| Crystal | System | Functional | Remark | Result |
|---|---|---|---|---|
| bare (10-10) facet of hexagonal wurtzite ZnO | N atom (in FN; bonded to F, and to O of the surface) of reacted NF3 (split into FN (on O) and 2 × F (on Zn)), surface coverage 0.75 nm⁻² | HSE06 ΔSCF on r2SCAN+rVV10 geometries | its lab check passed, but had no case like this; other products may be lower; less sure, as electrons probably drifted into a level that the hole pulls down; functionals disagree widely | EB(N 1s) (adsorbate-free surface E_vac = 0, calibrated to one experimental line) 408.99 eV |
| low-cristobalite SiO2 (101) facet carrying trimethylsilyloxy groups at 2.4/nm² and OH at 2.4/nm² | N atom (in a molecule with no bond to the surface; bonded to H, C and N; donating an H bond to O) of intact adsorbed 1,2,4-triazole, surface coverage 0.61 nm⁻² | HSE06 ΔSCF on r2SCAN+rVV10 geometries | its lab check passed, but had no case like this; one of several forms of this termination | EB(N 1s) (adsorbate-free surface E_vac = 0, calibrated to one experimental line) 406.28 eV |
| bare β-Si3N4 (10-10) surface | surface N atom (bonded to 3 Si; 2.0 Å below the adsorbate-free surface's top heavy atom; one of 2 alike) beside intact adsorbed acetic acid, surface coverage 0.76 nm⁻² | HSE06 ΔSCF on r2SCAN+rVV10 geometries | its lab check passed, but had no case like this; at best metastable, as a reacted form is lower; a bond of the surface opens | EB(N 1s) (adsorbate-free surface E_vac = 0, calibrated to one experimental line) 403.25 eV; N 1s CLS relative to the substrate component -0.34 eV |
| bare, unpassivated (10-10) GaN | N atom (in C4H13N2Si; bonded to 2 C and Si, and to Ga of the surface) of reacted SiH(NMe2)3 (split into C4H13N2Si (on Ga and N) and C2H6N (on Ga)), surface coverage 1.01 nm⁻² | HSE06 ΔSCF on r2SCAN+rVV10 geometries | its lab check passed, but had no case like this; other products may be lower | EB(N 1s) (adsorbate-free surface E_vac = 0, calibrated to one experimental line) 404.61 eV; N 1s CLS relative to the substrate component 2.82 eV |
| hydroxylated (-111) facet of m-HfO2 bearing 2.3 terminal and 2.3 bridging OH groups plus 2.3 adsorbed H2O per nm² | N atom (in C6H19HfN3; bonded to 2 C and Hf, and to Hf of the surface) of reacted Hf(NMe2)4 (split into C6H19HfN3 (with H from the slab, on Hf and O) and C2H7N (with H from the slab, with no bond to the surface)), surface coverage 0.76 nm⁻² | HSE06 ΔSCF on r2SCAN+rVV10 geometries | its lab check passed, but had no case like this; other products may be lower | EB(N 1s) (adsorbate-free surface E_vac = 0, calibrated to one experimental line) 402.89 eV |
| adsorbate-free W (110) facet | N atom (in C12H30MoN4; bonded to 2 C and Mo, and to W of the surface) of reacted Mo(NtBu)2(NMe2)2 (split into C10H24MoN3 (on W) and C2H6N (on W)), surface coverage 0.67 nm⁻² | r2SCAN ΔSCF on r2SCAN+rVV10 geometries | its lab check passed, but had no case like this; other products may be lower | N 1s binding energy (referenced to the Fermi level, calibrated to one measured line) 398.03 eV |
| TaN(001)/a-HfO2/TaN(001) (+4.8 O/nm²) | N atom (bonded to 6 Ta at 2.17 to 2.30 Å; 3.1 Å from the defect's centre; 2.2 Å into the electrode from the electrode's other outer plane) at an N vacancy (4.4 Å into the electrode from the electrode's outer plane) in a stack | r2SCAN ΔSCF | atoms' shifts narrowly missed their lab check; one small model of the interface; the stack has a lower, rebuilt form | N 1s BE (vs. EF, calibrated to one measured line) 398.08 eV; N 1s core-level shift relative to the mean binding energy inside the defect-free electrode 0.06 eV |
| adsorbate-free Mo (110) facet | N atom (bonded to 2 C and Si, and to Mo of the surface) of intact adsorbed SiH3(NMe2), surface coverage 0.89 nm⁻² | PBEsol ΔSCF on r2SCAN+rVV10 geometries | its lab check passed, but had no case like this; at best metastable, as a reacted form is lower | N 1s binding energy (referenced to the Fermi level, calibrated to one measured line) 399.00 eV |
| clean, distorted cubic TaN(100) surface | N atom (bonded to H, C and Si, and to Ta of the surface; one of 2 alike) of intact adsorbed SiH2(NHtBu)2, surface coverage 0.65 nm⁻² | r2SCAN ΔSCF on r2SCAN+rVV10 geometries | its lab check passed, but had no case like this; the thin slab distorts; the surface is metastable, as it has a lower form; the slab is probably too thin, so it may be 0.4 eV off; the hole is probably overscreened in this small cell | N 1s binding energy (referenced to the Fermi level, calibrated to one measured line) 399.91 eV; N 1s CLS relative to the substrate component 1.48 eV; relaxation contribution to the N 1s chemical shift with respect to the substrate peak 1.36 eV |
| OH-terminated amorphous InGaZnO4 (6.9 OH nm⁻²) | N atom (bonded to 2 C and Ga; accepting an H bond from O) of intact adsorbed Ga(NMe2)3, surface coverage 0.86 nm⁻² | r2SCAN ΔSCF on r2SCAN+rVV10 geometries | its lab check passed, but had no case like this; one small patch, and a learned potential made the glass; the surface is metastable, as it has a lower form; a bond of the surface opens | EB(N 1s) (adsorbate-free surface E_vac = 0, calibrated to one experimental line) 403.33 eV |
| monoclinic HfO2(001) film with Ti3AlC(001) top and bottom electrodes | added N atom (bonded to 6 Ti at 2.00 to 2.08 Å; 2.1 Å into the electrode from the electrode's outer plane) at N on C's site (2.1 Å into the electrode from the electrode's outer plane) in a stack | PBEsol ΔSCF on r2SCAN geometries | atoms' shifts narrowly missed their lab check; one small model of the interface; the stack's own moments are left out | N 1s BE (vs. EF, calibrated to one measured line) 397.50 eV |
| adsorbate-free Ir (111) facet | N atom (in C8H20N2Si; bonded to H, C and Si) of reacted SiH2(NHtBu)2 (split into C8H20N2Si (on Ir) and 2 × H (on Ir)), surface coverage 0.63 nm⁻² | RPBE ΔSCF on r2SCAN+rVV10 geometries | its lab check passed, but had no case like this; other products may be lower | N 1s binding energy (referenced to the Fermi level, calibrated to one measured line) 397.73 eV |
| NH2/H-terminated Si(100)-(2×1) (one of each per dimer, all NH2 on the same side of the dimer row) | surface N atom (bonded to 2 H, and to Si of the adsorbate; donating an H bond to N; 1.3 Å above the adsorbate-free surface's top heavy atom) beside reacted Si2H6 (split into H5NSi (with NH2 from the slab, with no bond to the surface) and SiH3 (on Si)), surface coverage 0.85 nm⁻² | PBEsol ΔSCF on r2SCAN+rVV10 geometries | its lab check passed, but had no case like this; other products may be lower | EB(N 1s) (adsorbate-free surface E_vac = 0, calibrated to one experimental line) 402.37 eV |
| Ge(100)-(2×1) with the dangling bond of every dimer atom saturated by one H | N atom (in C9H17N2Zr; bonded to 2 C and Zr; one of 2 alike) of the adsorbed product of the step Ge-H* + ZrCp(NMe2)3 → Ge-Zr(C5H5)(NMe2)2* + HNMe2, surface coverage 0.78 nm⁻² | r2SCAN ΔSCF on r2SCAN+rVV10 geometries | its lab check passed, but had no case like this; the product may have lower forms | EB(N 1s) (adsorbate-free surface E_vac = 0, calibrated to one experimental line) 402.70 eV |
| bare C54-TiSi2(001) | N atom (bonded to 2 C and Zr, and to Ti of the surface; one of 3 alike) of intact adsorbed Zr(NMe2)4, coverage 0.64 per nm² | RPBE ΔSCF on r2SCAN+rVV10 geometries | its lab check passed, but had no case like this; the thin slab distorts; the surface is metastable, as it has a lower form; a bond of the surface opens | N 1s binding energy (referenced to the Fermi level, calibrated to one measured line) 398.72 eV |
| adsorbate-free Pt (111) facet | N atom (bonded to 2 C, and to Pt of the surface) of intact adsorbed pyridine, surface coverage 0.94 nm⁻² | RPBE ΔSCF on r2SCAN+rVV10 geometries | its lab check passed, but had no case like this | N 1s binding energy (referenced to the Fermi level, calibrated to one measured line) 397.91 eV |
| hydroxylated bixbyite In2O3(111), with 3.4 bridging OH per nm² | N atom (in C6H18N3Sn; bonded to 2 C and Sn, and to In of the surface; one of 2 alike) of the adsorbed product of the step O-H* + Sn(NMe2)4 → O-Sn(NMe2)3* + HNMe2, coverage 0.56 per nm² | HSE06 ΔSCF on r2SCAN+rVV10 geometries | its lab check passed, but had no case like this; the product may have lower forms | EB(N 1s) (adsorbate-free surface E_vac = 0, calibrated to one experimental line) 403.23 eV |
| TiN(111), with a full layer of NH in the places of the next N | N atom (in C7H13N2Ti; bonded to 2 C and Ti; accepting an H bond from N) of the adsorbed product of the step N-Ti(C5H5)(NMe2)2* + NH3 → N-Ti(C5H5)(NH2)(NMe2)* + HNMe2 (earlier: TiCp(NMe2)3 binds at N-H and loses NMe2 as HNMe2), coverage 1.08 per nm² | RPBE ΔSCF on r2SCAN+rVV10 geometries | its lab check passed, but had no case like this; an idealized termination; the product may have lower forms; the hole is probably overscreened in this small cell | N 1s binding energy (referenced to the Fermi level, calibrated to one measured line) 398.40 eV; N 1s CLS relative to the substrate component 1.18 eV |